Simulation summary

Q: What does r2SCAN give for HgSn2Pb2Te5 (space group Cm, No. 8)?
A: The mass density is 7.335 g/cm^3, the average nearest-neighbor distance is 2.963 Å, the a is 8.017 Å, the lattice parameter b is 4.576 Å, the cell length c is 18.41 Å and the angle β between the conventional lattice vectors a and c is 92.67 degrees.

Q: What does r2SCAN give for CsBa2TaO5 (space group Immm)?
A: The mass density is 6.776 g/cm^3, the average nearest-neighbor distance is 2.291 Å, the a is 4.093 Å, the lattice parameter b is 6.687 Å, the cell length c is 11.97 Å and the Cs-site bond length averaged over the 10 nearest neighbours is 3.237 Å.

Task: estimate the PBEsol result for erbium orthoaluminate (ErAlO3) (space group R-3c, No. 167).
Answer: mass density 8.063 g/cm^3, average nearest-neighbor distance 1.952 Å, a 5.246 Å, cell length c 12.56 Å and Er-site bond length averaged over the 3 nearest neighbours 2.232 Å

Task: estimate the PBEsol result for Sn3ZnSr (space group I4mm, No. 107).
Answer: mass density 6.265 g/cm^3, average nearest-neighbor distance 2.875 Å, a 5.084 Å, cell length c 10.44 Å and Zn-site bond length averaged over the 5 nearest neighbours 2.721 Å

Task: estimate the r2SCAN result for GaZnCd4 (space group P4/mmm, No. 123).
Answer: mass density 8.079 g/cm^3, average nearest-neighbor distance 2.979 Å, a 3.054 Å, cell length c 12.89 Å and Cd-site bond distance averaged over the first neighbor shell 3.100 Å

Task: estimate the r2SCAN result for AlAgPdHf (space group F-43m, No. 216).
Answer: mass density 10.31 g/cm^3, average nearest-neighbor distance 2.800 Å, a 6.466 Å and Al-site bond length averaged over the 8 nearest neighbours 2.800 Å

Q: What does r2SCAN give for ordered Rb0.5Li0.5O (space group P63/mmc, No. 194)?
A: The mass density is 3.667 g/cm^3, the average nearest-neighbor distance is 1.986 Å, the a is 3.472 Å, the cell length c is 10.80 Å and the Rb-site bond length averaged over the 6 nearest neighbours is 2.794 Å.

Q: What does r2SCAN give for CuTiZr2 (space group P42/mmc, No. 131)?
A: The mass density is 6.580 g/cm^3, the average nearest-neighbor distance is 2.686 Å, the a is 5.320 Å, the cell length c is 5.241 Å and the Cu-site bond length averaged over the 12 nearest neighbours is 2.959 Å.

Task: estimate the r2SCAN result for Ge6SSe3Te2 (space group Pmm2, No. 25).
Answer: mass density 5.400 g/cm^3, average nearest-neighbor distance 2.629 Å, a 3.940 Å, lattice parameter b 5.780 Å and Ge-site bond length averaged over the 6 nearest neighbours 2.933 Å

Task: estimate the r2SCAN result for BiBaPO6 (space group P312, No. 149).
Answer: mass density 5.970 g/cm^3, average nearest-neighbor distance 1.881 Å, a 5.150 Å, cell length c 5.731 Å and P-site bond length averaged over the 6 nearest neighbours 1.733 Å

Q: What does r2SCAN give for CrPdNi4 (space group F-43m) (remark: not the ground state)?
A: The mass density is 9.009 g/cm^3, the average nearest-neighbor distance is 2.468 Å, the a is 6.618 Å and the Cr-site bond length averaged over the 16 nearest neighbours is 2.775 Å.

Q: What does r2SCAN give for Ta2Sb3As (space group P1)?
A: The mass density is 10.34 g/cm^3, the average nearest-neighbor distance is 2.764 Å, the mean As–neighbor distance (5 nearest neighbors) is 2.771 Å and the mean Sb–neighbor distance (5 nearest neighbors) is 2.892 Å.

Q: What does PBEsol give for LaZn (space group Pm-3m)?
A: The mass density is 6.755 g/cm^3, the average nearest-neighbor distance is 3.195 Å, the a is 3.689 Å and the La-site bond length averaged over the 8 nearest neighbours is 3.195 Å.
As measured, it has a = 3.76 Å (B2).

Q: What does r²SCAN+D3(BJ) give for P2Te2S (space group R-3m)?
A: The mass density is 5.015 g/cm^3, the average nearest-neighbor distance is 2.641 Å, the a is 3.757 Å, the cell length c is 28.38 Å and the P-site bond length averaged over the 6 nearest neighbours is 2.646 Å.

Task: estimate the r2SCAN result for PdPt (space group P-6m2, No. 187).
Answer: mass density 16.51 g/cm^3, average nearest-neighbor distance 2.735 Å, a 2.735 Å, cell length c 4.680 Å and smallest separation between any platinum atom and another atom 2.735 Å

Q: What does r2SCAN give for AlRh2Ba2 (space group R-3m, No. 166)?
A: The mass density is 5.157 g/cm^3, the average nearest-neighbor distance is 2.813 Å, the a is 4.337 Å, the cell length c is 30.09 Å and the Al-site bond length averaged over the 6 nearest neighbours is 2.573 Å.